According to r2SCAN, Pca2₁ HfO2 with 6.25% Ce on the cation sites ((001)-oriented film at -2% epitaxial strain, biaxial, one Hf30Ce2O64 special quasirandom structure, uniform switching through the t-phase) (remark: the same calculation in r2SCAN+rVV10 missed its lab check; real films switch at far lower fields) has an Ec (intrinsic, max. path slope, forward) of 17.3 MV/cm and an ideal coercive field from the steepest point of the switching energy profile, backward of 17.0 MV/cm.

According to r2SCAN+rVV10, an unsupported (001) nanosheet comprising 8 cationic layers of m-ZrO2 (P21/c) (bare surfaces) (remark: not checked against measurements) has a mean bond length in cation plane 1 from each surface, averaged over both sides of 2.068 Å, a mean bond length in cation plane 2 from each surface, averaged over both sides of 2.131 Å, a mean bond length in cation plane 3 from each surface, averaged over both sides of 2.139 Å and a mean bond length in cation plane 4 from each surface, averaged over both sides of 2.141 Å.

According to ωB97M-V//r2SCAN+rVV10, amorphous SiO2 with 4.1 F per nm², with adsorbed HfI4 (not dissociated, surface concentration 0.69E14 cm-2) (remark: not checked against measurements; one small patch, and a learned potential made the glass; the surface is metastable, as it has a lower form) has an adsorption energy E_ads (negative = exothermic) of -0.64 eV.

According to G0W0@r2SCAN + r2SCAN+rVV10 relaxation energies, Er at the W position (Er_W) in 2H-WS2 (remark: the carriers may be the host's own; not converged with the cell's size; not checked against measurements; 4f levels left out) has a transition level ε(-1/-2) measured from the VBM of 0.97 eV.

According to r2SCAN+rVV10, initially clean Cu(110) after adsorption of 2.8 N atoms per nm² (surface area of 0.72 nm² per cell) has a mean net atomic charge (Bader) before modification, surface Cu that gains 1 added N neighbors of -0.01 e, a q_Cu from Bader analysis, averaged over surface Cu with 1 bonded added N, after modification of 0.20 e, an average backbond length to Cu before the modification for surface Cu bound to 1 of the added N (intact backbonds only) of 2.509 Å and a mean bond distance from surface Cu carrying 1 added N to its back-bonded Cu neighbours, intact bonds, after modification of 2.551 Å.

According to HSE06 on r2SCAN+rVV10 geometries, polar orthorhombic (Pca21) ZrO2 with Y on 6.25% of the cation sites and compensating vacancies on 1.56% of the O sites ((111)-oriented film at 0% epitaxial strain, biaxial, one Zr30Y2O63 special quasirandom structure, uniform switching through the t-phase) (remark: not checked against measurements) has an activation barrier for ferroelectric switching of 31.6 meV per formula unit.

According to r2SCAN+rVV10, a short-circuited Pt(001)/PbTiO3(001)/Pt(001) capacitor with a tetragonal P4mm film (17 cation planes thick, ending in TiO2, fcc Pt strained to fit the film, abrupt single-domain model, with Sn in place of all the outermost cations at its top interface, polarized toward the top interface, planes counted from the interface that the polarization points away from) (remark: not checked against measurements) has a cation ⟨q_Bader⟩ in cation layer 13 of 2.27 e, a cation ⟨q_Bader⟩ in cation layer 14 of 1.42 e, a cation ⟨q_Bader⟩ in cation layer 15 of 2.27 e, a cation ⟨q_Bader⟩ in cation layer 16 of 1.44 e and a cation ⟨q_Bader⟩ in cation layer 17 of 2.10 e.

At the HSE06 ΔSCF on r2SCAN+rVV10 geometries level, a surface Al atom (bonded to 5 O; 1.5 Å below the adsorbate-free surface's top heavy atom) beside reacted SiHMe3 (split into C2H7Si (on Al and O) and CH3 (on Al)) on bare α-Al2O3(0001) (coverage 0.73 per nm²) (remark: its lab check passed, but had no case like this; its calibration, in a metal, may not carry over; other products may be lower) shows a BE(Al 2p3/2) relative to E_vac of the surface prior to adsorption (single-line experimental calibration) of 78.87 eV.

According to r2SCAN, an O vacancy in a stack of amorphous ZrO2 between TiN(001) electrodes with 5.2 more O per nm² (3.9 Å from the electrode's outer plane at interface 2, in the amorphous ZrO2, at a site bonded to 3 Zr, 8.6×10¹³ per cm²) (remark: one site in one model; the defect moves or rebonds away from this site; includes another atom's leaving its site; includes a wider rearrangement of the stack; not checked against measurements) has a formation energy with EF at the electrode Fermi level, relative to O2 molecules of 3.44 eV, an energy to scavenge this O into the electrode by exchange with an inner N, which moves towards or into the interface (ΔE < 0 favourable) of 3.25 eV, an energy cost of moving oxygen from this site into an existing nitrogen vacancy in the electrode (negative when favourable) of -1.30 eV and a ΔE_seg of O from this site to the nearer interface (negative = favourable) of 1.81 eV.

At the r2SCAN + T-matrix and Boltzmann transport level, N in an interstitial position (N_i) in cubic diamond (C) (defects of charge -1 at 1 × 10²⁰ cm⁻³, no scattering by free electrons or holes) (remark: this method missed its lab check on dopants that give free carriers) shows a κL (300 K, massless defect, IFC perturbation only) of 1040 W m-1 K-1.

According to r2SCAN, V_O + 2 H near the a-Al2O3/a-InGaZnO4 interface (z = 2.0 Å into amorphous Al2O3, with z = 0 at interface 1) (remark: one site in one model; a lower structure may be missing; not checked against measurements) has a binding energy against dissociation into 2 free H atoms (positive = bound), with charge +2 conserved of 5.08 eV.

At the PBE0-D3(BJ)//ωB97X-D3(BJ) level, the reaction MoOF2(g) + e⁻ → MoOF⁻(g) + F(g) (remark: not checked against measurements) shows a thermodynamic threshold energy at 0 K of 4.31 eV.